{"formula": "orthorhombic Mg3Ir2Cu", "sg": "Cmmm, No. 65", "xc": "LDA", "density of states within about 0.2 eV of the Fermi energy [states/eV per atom]": 0.240}
{"formula": "tetragonal LaPdGeN", "sg": "P4/nmm, No. 129", "xc": "r2SCAN+D3(BJ)-ATM", "density of states within about 0.2 eV of the Fermi energy [states/eV per atom]": 0.390}
{"formula": "monoclinic IrSnTe4", "sg": "C2/m, No. 12", "case": "uniaxial [001] strain of +1.5%", "xc": "r2SCAN+SOC", "density of states within about 0.2 eV of the Fermi energy [states/eV per atom]": 0.390}
{"formula": "tetragonal CoAgSn4", "sg": "P4/mmm, No. 123", "case": "keeping the CoCuSn4 lattice", "xc": "TPSS", "density of states within about 0.2 eV of the Fermi energy [states/eV per atom]": 0.435}
{"formula": "orthorhombic VW2CN2", "sg": "Amm2, No. 38", "case": "keeping the NbW2CN2 lattice", "xc": "rMS-RPBEl", "density of states within about 0.2 eV of the Fermi energy [states/eV per atom]": 0.399}
{"formula": "tetragonal FeCuP", "sg": "P4/nmm, No. 129", "xc": "LAK", "density of states within about 0.2 eV of the Fermi energy [states/eV per atom]": 0.423}
{"formula": "trigonal Hf4Al2CN", "sg": "P-3m1, No. 164", "xc": "MS-PBEl", "density of states within about 0.2 eV of the Fermi energy [states/eV per atom]": 0.354}
{"formula": "hexagonal Sc3AlC", "sg": "P63/mmc, No. 194", "xc": "r2SCAN+rVV10", "density of states within about 0.2 eV of the Fermi energy [states/eV per atom]": 0.288}
{"formula": "BaZn2AgGe", "sg": "I4mm", "case": "on the lattice of BaMg2AgGe", "xc": "BEEF-vdW", "density of states within about 0.2 eV of the Fermi energy [states/eV per atom]": 0.445}
{"formula": "orthorhombic Ti4AuAg", "sg": "Cmmm, No. 65", "xc": "LDA", "density of states within about 0.2 eV of the Fermi energy [states/eV per atom]": 0.716}
{"formula": "La2Au3Zn", "sg": "Pmm2", "xc": "EV93", "density of states within about 0.2 eV of the Fermi energy [states/eV per atom]": 0.763}
{"formula": "L12 Ni3Ge", "xc": "vdW-DF-cx", "density of states within about 0.2 eV of the Fermi energy [states/eV per atom]": 0.596, "mean Fermi speed [10⁵ m/s]": 1.426}
{"formula": "tetragonal Y3Ru2Ni", "sg": "P4/mmm, No. 123", "xc": "TASK", "remark": "doubtful", "density of states within about 0.2 eV of the Fermi energy [states/eV per atom]": 0.389}
{"formula": "tetragonal ordered CuIn0.2Al0.8", "sg": "P4/mmm, No. 123", "xc": "LDA", "density of states within about 0.2 eV of the Fermi energy [states/eV per atom]": 0.277}
{"formula": "bcc vanadium", "case": "uniaxial [111] strain of -1.5%", "xc": "r²SCAN", "remark": "doubtful: the average over energy may be far from the value at the Fermi level itself, and can even change the other way", "density of states within about 0.2 eV of the Fermi energy [states/eV per atom]": 1.681}
{"formula": "tetragonal ZrNi6Al", "sg": "P4/mmm, No. 123", "case": "at a pressure of 16 GPa", "xc": "GGA-PBEsol", "density of states within about 0.2 eV of the Fermi energy [states/eV per atom]": 0.680}